{"compound": "reaction Ru(CH2CHCHCH2)(PhEt)* → Ru(cyclo[C(CHCH3)CHCHCHCHCH])(CH2CHCHCH2)* + H* on Ru(0001) precovered with 5.0 O per nm²", "system": "1.59 nm² cell, PhEt: ethylbenzene", "method": "harmonic transition-state theory on r2SCAN+rVV10//rev-vdW-DF2", "remark": "the same calculation in rev-vdW-DF2 missed its lab check on clean surfaces' barriers; a pose with a barely broken bond is lower; an adsorbed state may be short-lived; may be too fast, as any rise to the separated fragments isn't counted", "log10 of the forward rate coefficient in s⁻¹ at 200 °C": 9.2, "log10 of the forward rate coefficient in s⁻¹ at 300 °C": 10.0, "log10 of the forward rate coefficient in s⁻¹ at 400 °C": 10.5}